{"formula": "Co5Ga3", "sg": "Cmmm", "case": "Cd-for-Ga substitution (8-fold site), on 1 of 12 sublattice sites", "xc": "r2SCAN", "cell length a [Å]": 5.722, "b [Å]": 8.138, "unit-cell edge length c [Å]": 4.047, "average bond length at the dopant site (8 nearest neighbors) [Å]": 2.576, "relative change in volume per atom [%]": 1.749}
{"formula": "A15 Mo3Pt", "sg": "Pm-3n", "case": "Ir-for-Pt substitution, dopant: Ir, 25%", "xc": "r2SCAN", "cell length a [Å]": 4.981, "average bond length at the dopant site (12 nearest neighbors) [Å]": 2.777, "relative change in volume per atom [%]": -0.183}
{"formula": "HfZrCS", "sg": "P6_3mc", "case": "Cl-for-S substitution, on 1 of 8 sublattice sites", "xc": "r2SCAN", "cell length a [Å]": 3.403, "unit-cell edge length c [Å]": 12.16, "average bond length at the dopant site (6 nearest neighbors) [Å]": 2.740, "relative change in volume per atom [%]": 0.361}
{"formula": "Ti3Si", "sg": "Pm-3n", "case": "Nb substituting for Ti, 1 in 24", "xc": "r2SCAN", "cell length a [Å]": 4.990, "average bond length at the dopant site (14 nearest neighbors) [Å]": 2.902, "relative change in volume per atom [%]": 0.290}
{"formula": "Ba2MgAg2", "sg": "P4/mbm", "case": "Li substituting for Mg, 1 in 6", "xc": "r2SCAN", "cell length a [Å]": 8.548, "unit-cell edge length c [Å]": 4.633, "average bond length at the dopant site (4 nearest neighbors) [Å]": 3.480, "relative change in volume per atom [%]": 0.317}
{"formula": "BaIn2Ga", "sg": "Amm2", "xc": "r2SCAN", "cell length a [Å]": 7.512, "b [Å]": 5.074, "unit-cell edge length c [Å]": 12.04, "ρ_calc [g/cm^3]": 6.320, "average nearest-neighbor distance [Å]": 3.054, "shortest nearest-neighbor distance [Å]": 2.784}
{"formula": "FeIr6Ga5", "sg": "C2/m", "case": "Ni-for-Ir substitution (next to 1 Fe and 7 Ga), on 1 of 12 sublattice sites", "xc": "r2SCAN", "cell length a [Å]": 7.356, "b [Å]": 12.81, "unit-cell edge length c [Å]": 4.256, "average bond length at the dopant site (8 nearest neighbors) [Å]": 2.548, "relative change in volume per atom [%]": -1.026}
{"formula": "MnAu4Al2", "sg": "I4/mmm", "xc": "PBEsol", "cell length a [Å]": 5.896, "unit-cell edge length c [Å]": 6.814}